Calculated properties

transition-state theory on ωB97M-V//r2SCAN+rVV10 run on amorphous SiO₂ with 4.1 OH/nm², reaction O-H* + Hf(OtBu)4 → O-Hf(OtBu)3* + tBuOH (Hf(OtBu)4 = tetrakis(tert-butoxo)hafnium) at a full inhibitor layer of acetic acid (bound by AcOH + OH* → C2H3O2* + H2O; 3.4 per nm²), 1.45 nm² surface unit cell, gas-phase pressure of 10 Pa (remark: not checked against measurements; an unconfirmed saddle; one patch of a glass that a learned potential made; the slab has a lower form; with estimated vibrations) finished: Arrhenius activation energy for reaction from the adsorbed state (250 °C) = 0.71 eV, log10(k/s⁻¹) from the adsorbed state at 250 °C = 6.2, log10 of the backward rate constant (s⁻¹) at 250 °C = 11.6, log10 of the reactive uptake coefficient at 250 °C = -4.1
RPBE + dilute-defect thermodynamics run on ZrSi2 [Cmcm], Zr vacancy (remark: not checked against measurements) finished: effective defect formation energy in the stoichiometric compound at low temperature = 0.99 eV
r2SCAN+rVV10 run on PCl₃ on unpassivated, bare Rh(111), adsorbed as the whole molecule, 1.01 per square nanometre (remark: at best metastable, as a reacted form is lower in r2SCAN+rVV10) finished: q_ads (Bader, net) = 0.03 e, adsorption-induced work function change = -0.35 eV
PBE0-D3(BJ) run on the gas-phase reaction SnCpCl3 → SnCpCl2 + Cl finished: bond dissociation enthalpy (BDE) at 298 K = 344.1 kJ/mol, ΔS of reaction at T = 298 K and p = 1 bar = 150 J/(mol K)
harmonic transition-state theory on optB88-vdW//rev-vdW-DF2 run on CH₂CN(CH₂)CH₂* dissociation to CH₂CNCH₂* + CH₂* on NiSi₂(111)-Si (remark: the same calculation in rev-vdW-DF2 missed its lab check on barriers) finished: log10 of the forward rate coefficient in s⁻¹ at 200 °C = -3.0, log10 of the forward rate coefficient in s⁻¹ at 300 °C = -0.1, log10 of the forward rate coefficient in s⁻¹ at 400 °C = 1.9, log10 kb (s⁻¹ per site, unit coverages) at 300 °C = 4.5
DFT (r2SCAN) run on Mg and Zr co-doped wurtzite GaN (16.7% and 16.7% of cation sites, respectively), stress-free, Ga₃₂Mg₈Zr₈N₄₈ SQS supercell, one configuration (remark: not checked against measurements) finished: ε⊥(0) relative to c at fixed strain = 10.77, ε33^S (static) = 13.47
transition-state theory on rev-vdW-DF2//r2SCAN+rVV10 (no better than guessing on published processes) run on TiN(111), with a full layer of F in the places of the next N versus amorphous SiO2 with 4.1 OH per nm², initial uptake of tricarbonyl(trimethylenemethane)ruthenium after the inhibitor (dimethylamino)trimethylsilane (100 Pa; a layer with a one-molecule gap in each cell wherever it stays), precursor at 10 Pa (remark: this method missed its lab check on sticking probabilities; first steps on ideal surfaces, not a film's selectivity; one patch of a glass that a learned potential made; the reference surface relaxed to a lower form; the slab has a lower form; this approach missed its lab check on selectivity; uptake on F-covered TiN may be too high; uptake on SiO2 is rough) finished: log10 of the uptake rate on F-covered TiN over that on SiO2 (150 °C) = -2.7
PBEsol ΔSCF on r2SCAN+rVV10 geometries run on bare RuAl(110), C atom (bonded to H and 2 C, and to Ru of the surface) of intact adsorbed acetylacetone (enol), coverage 1.00 per nm² (remark: not checked against measurements) finished: core-level C 1s binding-energy shift (relative to C bonded to H and 2 C in gaseous Hacac, after adding the adsorbate-free surface's work function) = -1.04 eV